First-principles data

Within HSE, F6 In1 Th1 Tl1 (P-6) (remark: doubtful: it includes the strain energy of another functional's geometry) is found to have an alloy formation enthalpy from the P-62m parent compounds ThTl2F6 and ThIn2F6 of -0.079 meV per atom.